Computed values

O-precovered Ru(0001) (0.25 ML, hcp sites, 2×2), surface Ru atom (bonded to 9 Ru, and to S of the adsorbate; 1.2 Å below the adsorbate-free surface's top heavy atom) beside intact adsorbed HexSH, coverage 0.99 per nm² by r²SCAN+rVV10 => shortest Ru-Ru bond distance 2.60 Å, Ru-Ru bond length (max) 2.72 Å, Ru–S bond length to the adsorbate 2.40 Å